Fe2CoGe (F-43m), Mn substituting for Co, 1 in 8 by DFT (PBEsol) => substitution energy 0.36 eV
monoclinic Ti4CoNiAl5 intermetallic (Pm) by DFT (PBEsol) => compression modulus 124 GPa
orthorhombic Sn5GeSi6C4 (Fmm2) by TM => N(E) within ~0.4 eV of EF 0.205 states/eV per atom
tetragonal TaFe4Al3 intermetallic (P4/mmm), (110) face, film thickness 6.2 Å by DFT (PBEsol) => N(E) within ~0.2 eV of EF 1.078 states/eV per atom, near-EF spin polarization -58.87 %, largest local magnetic moment (spin contribution) 1.911 μ_B